orthorhombic Hf3PdN (space group #63); HSE06; calculated energy band gap: 0.00 eV
HfZrCu2Ga2 (space group P-6m2); r²SCAN; average volume per atom: 16.3 Å³/atom